Simulation summary

Crystal & Space group & Functional & Result \\
\hline
rhombohedral Ti$_3$VO$_6$ & R3, No. 146 & r²SCAN & maximum local spin moment 1.950 Bohr magnetons \\
cubic TlBiO$_3$ & Pm$\bar{3}$m, No. 221 & LDA & electronic density of states near the Fermi level (within about 0.2 eV) 0.394 states/eV per atom; G$_{Hill}$ 60.11 GPa; Hill Young's modulus E$_H$ 152.9 GPa; elastic constant C$_{11}$ 219.0 GPa; elastic constant C$_{12}$ 58.16 GPa; elastic constant C$_{44}$ 49.39 GPa \\